Relaxed structures from a DFT study of the gas-phase reaction MoO2Br2 + Si(NH2)3 → MoOBr2 + Si(O)(NH2)3; second reactant: a molecular model of a K centre, surface modeled: silicon nitride

They can include metastable forms and fragments. Learned potentials proposed many of the starting structures.

The products' complex (2 Br, 6 H, 1 Mo, 3 N, 2 O and 1 Si atoms, doublet), relaxed in ωB97X-D3(BJ):
15
pbc="F F F"
Mo 1.883 0.618 0.582
Br 2.937 1.347 -1.51
Br 2.528 2.654 1.761
O 2.7 -0.577 1.362
O 0.027 0.881 1.081
N -1.659 -1.255 0.977
H -2.393 -1.834 0.604
H -1.497 -1.388 1.962
Si -0.821 -0.094 0.088
N -1.822 0.556 -1.116
H -2.76 0.844 -0.879
H -1.445 1.128 -1.857
N 0.656 -0.699 -0.745
H 0.876 -1.676 -0.579
H 0.789 -0.506 -1.731

The products' complex (2 Br, 6 H, 1 Mo, 3 N, 2 O and 1 Si atoms, doublet), relaxed in ωB97X-D3(BJ):
15
pbc="F F F"
Mo -1.808 -0.291 1.171
Br -1.813 2.1 1.63
Br -3.585 -0.571 -0.48
O -0.091 -1.018 0.992
O -2.574 -0.843 2.523
N 1.618 -1.416 -1.035
H 1.407 -2.394 -0.93
H 2.31 -1.224 -1.741
Si 0.78 -0.219 -0.19
N -0.584 0.556 -0.943
H -1.028 0.105 -1.732
H -0.608 1.559 -1.059
N 1.821 1.011 0.332
H 2.706 0.774 0.754
H 1.449 1.871 0.708

The reactants' complex (2 Br, 6 H, 1 Mo, 3 N, 2 O and 1 Si atoms, doublet), relaxed in ωB97X-D3(BJ):
15
pbc="F F F"
Mo -0.129 -0.832 -2.748
Br 1.568 -1.88 -4.155
Br -1.943 -0.71 -4.378
O -0.56 -1.872 -1.456
O 0.369 0.74 -2.287
N 0.149 0.926 3.067
H -0.092 0.326 3.839
H 0.445 1.845 3.355
Si 0.067 0.448 1.475
N 0.556 1.497 0.32
H 0.503 1.27 -0.697
H 0.951 2.403 0.519
N -0.498 -1.05 1.139
H -0.542 -1.424 0.166
H -0.845 -1.686 1.84
